{"compound": "FeV(P2O7)2", "space_group": "P1", "method": "r2SCAN+U and HSE06", "ωLO,max [cm-1]": 1285}
{"compound": "CdSnAsP", "space_group": "I212121", "method": "r2SCAN+rVV10", "remark": "without LO-TO splitting", "highest-frequency Γ mode without LO–TO splitting [cm-1]": 329}
{"compound": "BaCaMgBi2", "space_group": "Cmc21", "system": "T = 300 K", "method": "r2SCAN+rVV10", "cubic force at classical thermal amplitudes (% of harmonic)": 19, "4ph percentage of the scattering rate of heat-carrying modes": 10, "percent of lattice heat conduction due to interband phonon tunneling": 4}
{"compound": "HgCdO2", "space_group": "R-3m", "method": "DFT-r2SCAN", "nearest-neighbour bond length d(Hg–O) [Å]": 1.97, "nearest-neighbour bond length d(Cd–O) [Å]": 2.31}
{"compound": "Ca2Sn3O8", "space_group": "C2/m", "system": "conduction electrons", "method": "HSE06 + spin-orbit coupling", "Seebeck coefficient at 600 K and a carrier concentration of 1e+18 cm⁻³ [μV/K]": -457, "Seebeck coefficient at 600 K and a carrier concentration of 1e+19 cm⁻³ [μV/K]": -263, "Seebeck coefficient at 600 K and a carrier concentration of 1e+20 cm⁻³ [μV/K]": -99}
{"compound": "Bi5Zr2O12", "space_group": "C2/m", "method": "DFT-r2SCAN", "E_form [eV atom⁻¹]": -1.94}
{"compound": "ZrAsO4", "space_group": "Cm", "system": "conduction electrons", "method": "r2SCAN + spin-orbit coupling", "Seebeck coefficient at 300 K and a carrier concentration of 1e+18 cm⁻³ [μV/K]": -609, "Seebeck coefficient at 300 K and a carrier concentration of 1e+19 cm⁻³ [μV/K]": -412, "Seebeck coefficient at 300 K and a carrier concentration of 1e+20 cm⁻³ [μV/K]": -224, "Seebeck coefficient at 300 K and a carrier concentration of 1e+21 cm⁻³ [μV/K]": -79}
{"compound": "Y2Pd2O5", "space_group": "P42/m", "method": "DFT-r2SCAN", "ωLO,max [cm-1]": 647}